NbB3 [C2/c], dilute Hg solute
functional: r2SCAN
solution energy of Hg: 4.26 eV
mercury solution energy E_sol at saturation: 4.26 eV
misfit volume of Hg: 5.4 Å^3

magnesium zirconium nitride MgZr3N4 [I4/mmm], dilute-limit Hg incorporation
functional: r2SCAN
solution energy of Hg: 3.74 eV
mercury solution energy E_sol at saturation: 3.74 eV
misfit volume of Hg: 4.3 Å^3

scandium zirconium nitride ScZr5N6 [C2/m], dilute-limit Hg incorporation
functional: r2SCAN
solution energy of Hg: 3.89 eV
mercury solution energy E_sol at saturation: 3.89 eV
misfit volume of Hg: 4.5 Å^3